First-principles data

PET-OMat-S (machine-learned potential) gives the (010) facet of ordered PtGe$_{0.5}$Si$_{0.5}$ (Pmc2$_1$, No. 26) (film 12.0 angstroms in thickness) a surface energy σ of 1.48 J/m2.